Calculated properties

DD-PBE0 on HSE06 geometries run on alpha-Al2O3 in R-3c, Mo on Al's site, charge 0, spin 3/2, about C3 symmetry finished: N↑ − N↓ summed over all Al atoms = 0.05 electrons, N↑ − N↓ summed over all Mo atoms = 2.40 electrons, N↑ − N↓ summed over all O atoms = 0.55 electrons
a mean-field microkinetic model on rev-vdW-DF2 (worse than guessing on published processes) run on Ti5Si3-on-Ti5Si3(0001) thermal ALD (Si/Ti-terminated starting surface, TiF4 pulse then SiH3N(CH3)2 pulse), doses: 10 Pa for 2 s then 100 Pa for 10 s, with 5 s purges (remark: this model missed its lab check; some by-products' volatility is assumed; no growth of Ti5Si3; that may be false, as this functional puts deposition too far uphill; not yet steady) finished: net areal density of Si atoms added per cycle at 200 °C = 0.00 atoms/nm², net areal density of Ti atoms added per cycle at 200 °C = 0.00 atoms/nm²
HISS run on an O vacancy near the interface of amorphous Al2O3 on ZnO(11-20), 0.5 Å into the ZnO from interface 1 (remark: one site in one model; shallow levels aren't counted) finished: stable charge state at the VBM of ZnO = 2 e, q (EF at ZnO CBM) = 0.00 e
PBEsol on HSE06 geometries run on rutile TiO2 in P42/mnm, Pt on Ti's site, charge +1, spin 1/2, about C1 symmetry, nucleus: O with 3 Ti at 1.92 to 2.05 Å, 2.77 Å from the atom with the most spin finished: ¹⁷O Fermi contact term = -1.04 MHz, uniaxial hyperfine constant b of the oxygen-17 nucleus (A∥ = a + 2b) = -2.98 MHz, site spin magnetisation (Voronoi-cell integration) = 0.018 electrons